tetragonal aluminium tantalate(110) surface (space group I4_1md), 6.9 Å film; SevenNet-l3i5 (machine-learned potential); γ_surf: 1.04 J/m²